Simulation summary

CsAu2F7 (C2/c, No. 15), (001) surface plane, 9.4 Å thick film by r2SCAN meta-GGA => surface energy 0.1 J/m^2
InAl3P3As (Pmm2, No. 25), P-site C (C_P) (site 3 of 3), on 1 of 12 sublattice sites by PET-OMAD-S (machine-learned potential) => ΔE_sub 2.2 eV